We ran r2SCAN+rVV10 on the reaction O-H* + Ru(EtCp)2 → O-Ru(EtCp)* + EtCpH (Ru(EtCp)2 = bis(ethylcyclopentadienyl)ruthenium) at a full inhibitor layer of butyltrihydroxysilane (bound by Si(nBu)(OH)3 → SiC4H11O3* + H*; 2.8 per nm²) on methylated a-SiO₂ representing SiOCH, with surface densities of 2.8 nm⁻² for Si-CH₃ and 1.4 nm⁻² for OH (1.45 nm² cell) (remark: one patch of a glass that a learned potential made; the slab may have a lower form) and found that its reacting H-C distance at the transition state is 1.49 Å, its reacting Ru-O distance at the transition state is 2.23 Å, its reacting O-H distance at the transition state is 1.21 Å, its reacting Ru-C distance at the transition state (shortest of 5) is 2.44 Å and its reacting Ru-C distance at the transition state (longest of 5) is 3.64 Å.